{"formula": "orthorhombic LuMg3Te4", "sg": "Cmmm, orthorhombic", "xc": "DFT-PBEsol", "DOS within ~0.2 eV of EF [states/eV per atom]": 0.353}
{"formula": "Sc2RuPd", "sg": "Fm-3m", "xc": "hybrid DFT (HSE06)", "DOS within ~0.2 eV of EF [states/eV per atom]": 0.242, "average Fermi velocity [10⁵ m/s]": 6.647}